First-principles data

[r2SCAN] CSi [P63mc, No. 186], substitutional Ga on the Si site at the C core of the basal 30° Shockley partial dislocation, 4H polytype, Burgers vector 1/3⟨1-100⟩, line along ⟨11-20⟩, glide plane (0001), core structure: glide set, with its core atoms paired along the line, one defect per 12.3 Å of line: distance from Ga to its nearest atom (at the core, charge -1) = 2.03 Å, Löwdin charge of Ga (at the core, charge -1) = 0.51 e, distance of its best site from the core's centre (charge -1) = 1.5 Å, excess Voronoi volume of its best site in the clean core (charge -1) = 11.6 %
[r2SCAN] AsGa [F-43m, No. 216], Ga on As's site at the Ga core of the 30° Shockley partial, Burgers vector 1/6⟨112⟩, line along ⟨110⟩, glide plane (111), core structure: glide set, with its core atoms paired along the line, one defect per 16.0 Å of line: distance from Ga to its nearest atom (at the core, charge 0) = 2.39 Å, Löwdin charge of Ga (at the core, charge 0) = -0.24 e, distance of its best site from the core's centre (charge 0) = 2.2 Å, excess Voronoi volume of its best site in the clean core (charge 0) = 0.6 %
[PBEsol] Mo [Im-3m, No. 229], Ga_Mo at the 1/2⟨111⟩ edge dislocation, 1/2⟨111⟩(110) slip system, dislocation line along ⟨112⟩, one defect every 7.7 Å along the dislocation: distance from Ga to its nearest atom (at the core) = 2.49 Å, Löwdin charge of Ga (at the core) = -0.85 e, distance of its best site from the core's centre = 0.7 Å, excess Voronoi volume of its best site in the clean core = -3.3 %
[r2SCAN] an extra Ga atom in organosilicate glass (SiCOH) with one methyl group to each Si, charge +1, mean over cells' lowest sites (remark: this method missed its lab check; the glass is a bond-switching model): distance from Ga to its nearest atom = 2.31 Å
[r2SCAN] added Ga atom in a-Si3N4, charge state 0, averaged over the lowest-energy site in each cell (remark: this method missed its lab check; a learned potential made the glass; the guest binds to a flaw of the glass in some cells; charge or spin leaves the guest in some cells): distance from Ga to its nearest atom = 2.02 Å
[PBEsol] Ir [Fm-3m, No. 225], Ga_Ir at the 1/2⟨110⟩ edge dislocation, 1/2⟨110⟩(111) slip system, dislocation line along ⟨112⟩, one defect every 9.4 Å along the dislocation: distance from Ga to its nearest atom (in the bulk) = 2.71 Å, Löwdin charge of Ga (in the bulk) = -0.77 e
[RPBE] Co [P63/mmc, No. 194], Ga_Co at a basal <a>-type edge dislocation, b = 1/3⟨11-20⟩, line direction ⟨1-100⟩, slip plane (0001), one defect per 8.7 Å of dislocation line: distance from Ga to its nearest atom (in the bulk) = 2.55 Å, Löwdin charge of Ga (in the bulk) = -1.16 e, Hirshfeld moment of Ga (in the bulk) = 0.11 μB
[r2SCAN] Ge [Fd-3m, No. 227], Ge-site Ga at a perfect (undissociated) screw dislocation, Burgers vector 1/2⟨110⟩, line along ⟨110⟩, core structure: glide set, reconstructed with a double period, one defect per 16.1 Å of line: distance from Ga to its nearest atom (in the bulk, charge -1) = 2.43 Å, Löwdin charge of Ga (in the bulk, charge -1) = -0.12 e
[r2SCAN] AlN [P63mc, No. 186], Ga replacing Al at a screw-type threading dislocation with a c-type Burgers vector, b = [0001], line direction [0001], lowest-energy core found, one defect every 10.0 Å along the line: distance from Ga to its nearest atom (at the core, charge 0) = 1.96 Å, Löwdin charge of Ga (at the core, charge 0) = 0.87 e, distance of its best site from the core's centre (charge 0) = 2.2 Å, excess Voronoi volume of its best site in the clean core (charge 0) = 18.8 %